CdI2-type silicon(IV) sulfide; optPBE-vdW; calculated widest gap in the density of states around EF 1.419 eV; calculated gap between the highest occupied and lowest unoccupied levels 1.419 eV
thortveitite-type indium digermanate, substitutional C on the O site (C_O) (site 2 of 3), 4.76% C; DFT-PBEsol (remark: doubtful); calculated widest gap in the density of states around EF 0.898 eV; vs experiment: undoped In2Ge2O7 (C2/m): band gap 4.43 eV
ordered Ga0.5Al0.5As0.5Sb0.5 [P-4m2], substitutional C on the As site (C_As), 1 in 8; hybrid DFT (HSE06); calculated widest gap in the density of states around EF 0.802 eV; calculated gap between the highest occupied and lowest unoccupied levels 0.000 eV
potassium calcium bromide (KCaBr3) [R-3]; DFT-PBEsol; calculated widest gap in the density of states around EF 4.686 eV; calculated gap between the highest occupied and lowest unoccupied levels 4.686 eV
Pb6S4SeTe [Cm], neutral vacancy on the Pb sublattice (V_Pb) (next to 1 S, 2 Se and 2 Te), 36-atom cell; rVV10; calculated widest gap in the density of states around EF 0.660 eV; calculated gap between the highest occupied and lowest unoccupied levels 0.660 eV
zinc blende gallium monoarsenide; BEEF-vdW; calculated widest gap in the density of states around EF 0.473 eV; calculated gap between the highest occupied and lowest unoccupied levels 0.473 eV; vs experiment: band gap 1.5 eV (0 K)
CaIn2O6Ti [R3], neutral antisite Ti on the In sublattice (Ti_In) (site 1 of 2), 40-atom cell; hybrid DFT (HSE06); calculated widest gap in the density of states around EF 4.247 eV; calculated gap between the highest occupied and lowest unoccupied levels 0.126 eV; net spin magnetization integrated over the cell 1 μB; highest spin magnetic moment among all atomic sites 0.391 μB
CaH4O4P2 [C2/c]; HSE06+D3(BJ); calculated widest gap in the density of states around EF 7.062 eV; calculated gap between the highest occupied and lowest unoccupied levels 7.062 eV